Simulation summary

Within ωB97M-V//ωB97X-D3(BJ), gaseous Fe(acac)2⁻ (anion of: bis(acetylacetonato)iron) (remark: spin-contaminated) is found to have a ground-state spin multiplicity of 4.
gaseous HfCp2Cl was studied in ωB97M-V//ωB97X-D3(BJ), where its ground-state spin multiplicity equals 2.
Within ωB97M-V//PBE0-D3(BJ), gaseous Ru(CO)4(PMe3) is found to have a ground-state spin multiplicity of 1.
gaseous MoCl4(OEt)⁺ (cation of: tetrachloro(ethoxo)molybdenum) was studied in ωB97M-V//ωB97X-D3(BJ) (remark: the ion is at best metastable), where its ground-state spin multiplicity equals 1.
gaseous Ag(guan) (guan: N,N'-diisopropyl-2-dimethylamidoguanidinato) was studied in ωB97M-V//PBE0-D3(BJ), where its ground-state spin multiplicity equals 1.
gaseous Mn(MeCp)(CO)⁺ (cation of: carbonyl(methylcyclopentadienyl)manganese) was studied in ωB97M-V//ωB97X-D3(BJ), where its ground-state spin multiplicity equals 6.
gaseous Ti(NEtMe)2⁻ (anion of: bis(ethylmethylamido)titanium) was studied in ωB97M-V//ωB97X-D3(BJ) (remark: spin-contaminated), where its ground-state spin multiplicity equals 2.
gaseous AlH(vinyl)⁻ (anion of: hydrido(vinyl)aluminium) was studied in ωB97M-V//ωB97X-D3(BJ), where its ground-state spin multiplicity equals 1.